## rhombohedral V2Mn3Ru3 (R3m, No. 160)
r²SCAN results
mean Bader basin volume V_Bader of V: 9.8 Å3
mean Bader basin volume V_Bader of Mn: 11.5 Å3
mean Bader basin volume V_Bader of Ru: 17.9 Å3

## tetragonal MnRh2Ga3 (P4/mmm, No. 123)
r²SCAN results
Mn 3d orbital occupancy per atom: 5.8
centroid of the occupied Mn 3d PDOS (EF = 0): -2.47 eV
Rh 4d orbital occupancy per atom: 8.4
centroid of the occupied Rh 4d PDOS (EF = 0): -2.98 eV
Ga 4s orbital occupancy per atom: 1.0
centroid of the occupied Ga 4s PDOS (EF = 0): -7.80 eV

## orthorhombic NdTe3 (Cmcm, No. 63)
r2SCAN+rVV10 results
imaginary part of the dielectric constant due to interband transitions at 0.5 eV: 32
imaginary part of the dielectric constant due to interband transitions at 0.75 eV: 30
imaginary part of the dielectric constant due to interband transitions at 1 eV: 11
imaginary part of the dielectric constant due to interband transitions at 1.25 eV: 5.7
imaginary part of the dielectric constant due to interband transitions at 1.5 eV: 3.6
imaginary part of the dielectric constant due to interband transitions at 2 eV: 2.3

## inverse Heusler Mn2RhGa (F-43m)
r²SCAN results
spectral position of the reflectivity minimum: 550 nm
R at the reflectance dip: 42 %

## orthorhombic Ta2NbO7F (Cmmm, No. 65)
r²SCAN results
average volume per atom: 12.1 Å³ per atom

## triclinic CdMn2(P2O7)2 (P-1, No. 2)
r2SCAN+U results
formation energy: -2.32 eV atom⁻¹

## orthorhombic Ag2PbSiS4 (I222, No. 23)
HSE06 results
calculated direct gap Eg^dir: 1.68 eV
calculated energy gap including spin-orbit interaction: 0.59 eV
calculated spin-orbit-corrected direct band-gap energy: 0.73 eV
experiment: Ag2PbSiS4 (orthorhombic): band gap 1.87 eV

## monoclinic Rb2PuSnSe4 (P2/m, No. 10)
r2SCAN+rVV10 results
magnetic moment per atom: 0.00 μ_B/atom

## monoclinic Tl2HgZnCl6 (C2/m, No. 12)
r2SCAN+rVV10 results
formation energy: -1.15 eV atom⁻¹

## trigonal Y3SeBr7 (P3m1, No. 156)
r2SCAN+rVV10 results
ΔE(VB1–VB2): 0.18 eV

## tetragonal Pr2Hf2O5S2 (I4/mmm, No. 139)
r²SCAN results
S 3p orbital occupancy per atom: 4.7
normalized first moment of the occupied S 3p projected density of states about the VBM: -1.46 eV

## orthorhombic ScPtCu2 (Pmmn, No. 59)
r²SCAN results
imaginary part of the dielectric constant due to interband transitions at 0.5 eV: 34
imaginary part of the dielectric constant due to interband transitions at 0.75 eV: 32
imaginary part of the dielectric constant due to interband transitions at 1 eV: 33
imaginary part of the dielectric constant due to interband transitions at 1.25 eV: 19
imaginary part of the dielectric constant due to interband transitions at 1.5 eV: 15
imaginary part of the dielectric constant due to interband transitions at 2 eV: 18

## tetragonal Tl2PaNpO6 (I4/mmm, No. 139)
r²SCAN results
volume magnetization μ0M: 0.14 T

## Mg3FePt12 (P4/mmm)
r²SCAN results
remark: metallic, and in good metals electrons carry most of the heat
bulk modulus divided by modulus of rigidity: 2.43
compressional wave velocity: 4.42 km s⁻¹
shear wave velocity: 2.28 km s⁻¹
average speed of sound: 2.55 km s⁻¹
Debye characteristic temperature: 307 K
minimum lattice thermal conductivity κ_min: 0.82 W/(m·K)

## tetragonal CuMnTaO6 (P42nm, No. 102)
r²SCAN results
mean combined spin moment of each Cu atom and the polarization it induces: 1.79 μB
mean combined spin moment of each Mn atom and the polarization it induces: 2.91 μB

## rhombohedral Ti2PSe (R3m, No. 160)
r²SCAN results
PDOS(EF) of titanium 3d orbitals per eV per atom of Ti: 1.16
PDOS(EF) of phosphorus 3p orbitals per eV per atom of P: 0.061
PDOS(EF) of selenium 4p orbitals per eV per atom of Se: 0.091

## HgCoCl4 (P-42c)
r2SCAN+U+rVV10 results
m*_DOS (electrons): 0.26 mₑ
effective density of states at the conduction band edge at room temperature: 3.3e+18 cm^-3
energy separation to the next conduction band of the same spin: 1.01 eV
spin splitting between the conduction band edges: 0.11 eV
effective mass of a hole (m*h): 2.3 mₑ
valence-band density-of-states effective mass: 2.4 mₑ

## tetragonal Rb2PtI2Br4 (I4/mmm, No. 139)
r2SCAN+rVV10 shifted to the HSE06 gap results
calculated blueshift of the absorption onset from the bandgap: 0.74 eV
direct absorption edge (α = 10 μm⁻¹): 2.47 eV
absorption coefficient at 589 nm from direct transitions: 0.54 per μm
η_max of an ideal 0.5 μm thick solar cell (direct transitions only): 12.0 %

## cubic Cs2NaLuF6 (Fm-3m, No. 225)
r²SCAN results
average volume per atom: 18.0 Å³ per atom

## Ca3SbP (Cmcm)
r2SCAN+rVV10 results
energy above hull (E_hull): 29 meV per atom
atomization energy per atom: 3.86 eV atom⁻¹
theoretical density: 3.05 g/cm3
formation energy E_f calculated with spin–orbit coupling (SOC): -1.258 eV atom⁻¹

## Mg2Ag7ZnSb2 (Cmmm)
r²SCAN results
volume-normalised absorption cross-section of a small spherical particle in water over 400–700 nm: 17 μm²/μm³
volume-normalised absorption cross-section of a small spherical particle in water over 700–1350 nm: 5.0 μm²/μm³

## orthorhombic Zr2AuZn (Amm2, No. 38)
r²SCAN results
formation energy: -0.42 eV atom⁻¹

## triclinic Mn3Fe2Ti(PO4)6 (P1, No. 1)
r2SCAN+U results
shear modulus: 55.9 GPa
Young's modulus: 147 GPa
negative ratio of transverse to axial strain: 0.32
theoretical density: 3.43 g/cm3
bulk modulus under hydrostatic loading: 131 GPa
universal elastic anisotropy index: 0.20

## orthorhombic Mg11Mn2O13 (Immm, No. 71)
HSE06 results
calculated direct gap Eg^dir: 4.31 eV